DFT results

SevenNet-0 (machine-learned potential) predicts that the neutral Hf vacancy (V$_{\mathrm{Hf}}$) (site 2 of 2) in HfN$_{2}$Ti (space group No. 10) (24-atom host supercell, chemical potentials taken from the elemental phases) has a defect formation energy of 3.68 eV.
r²SCAN gives the neutral C vacancy (V$_{\mathrm{C}}$) in CTa (space group No. 139) (C-rich chemical potentials, 32 atoms per supercell, biaxial ε$_{∥}$ = -1.6% in (001)) (remark: doubtful: it includes the strain energy of another functional's geometry) a defect formation energy of 0.69 eV.
MACE-MPA-0 (machine-learned potential) gives a neutral native C interstitial (C$_{\mathrm{i}}$) in CSn (space group No. 186) (Sn-rich limit, 36-atom supercell) a defect formation energy of 0.83 eV.
GGA-PBEsol gives neutral H at an interstitial site (H$_{\mathrm{i}}$) in hexagonal diamond Si (space group No. 194) (36-atom host supercell, chemical potentials taken from the elemental phases) (remark: doubtful: it includes the strain energy of another functional's geometry) a defect formation energy of 1.35 eV.